Calculated properties

Compound; System; Theory; Remark; C 1s BE (vs. E_vac of the adsorbate-free surface, one-point calibration to experiment) [eV]
silanol-terminated SiO2 (α-cristobalite, (101) face) with 4.9 single ≡Si–OH sites per nm²; "C atom (in C6H16NSi; bonded to 3 H and C; one of 2 alike) of the adsorbed product of the step O-H* + SiMe3(NEt2) → O-SiMe2(NEt2)* + CH4, adsorption density 0.61 nm⁻²"; HSE06 ΔSCF on r2SCAN+rVV10 geometries; "its lab check passed, but had no case like this; the product may have lower forms"; 290.35